## α-Sr2GeN2
HSE06 results
computed band gap E_g: 0.33 eV

## L10 TiRh
the RPA on formation and cohesion (on r2SCAN's orbitals) results
cohesive energy E_coh from ACFDT-RPA: 5.86 eV atom⁻¹

## hexagonal Hf4Ge2N3 in P6_3/mmc
r2SCAN results
formation energy per atom: -1.30 eV atom⁻¹

## Fe3Co4Zn in Im-3m
r2SCAN results
net spin moment: 1.88 μ_B/atom

## Li2Mg3Ge2Se8 in P-4
derived from HSE06, and from the study of doping limits (r2SCAN, against HSE06's band edges) results
separation of the n-type and p-type Fermi-level pinning energies: 0.50 eV

## tetragonal Zn2SnSiAs4 in I-42m
HSE06+D3 results
computed band gap E_g: 0.86 eV

## trigonal HgBe7Te8 in P3m1, H_i defect
the study of a defect (r2SCAN+rVV10, against HSE06's band edges) results
defect formation energy for a midgap Fermi level, minimized over the allowed atomic chemical potentials: 1.53 eV

## EuAl3 in P63/mmc, (11-24) surface
r2SCAN results
E_surf: 0.97 J/m2

## orthorhombic TaCoSi in Pnma, (210) face, no spin
PBEsol results
WF: 4.72 eV

## GaNbO4 in C2/m
r2SCAN results
density: 5.04 g/cm3
formation energy with respect to competing phases: -11 meV per atom
cohesive energy per atom: 6.00 eV atom⁻¹

## orthorhombic ZrSiO in Cmcm, (150) face
r2SCAN results
E_surf: 1.00 J/m2

## Zr13N14 in C2/m
r2SCAN results
atomic volume: 13.2 A^3/atom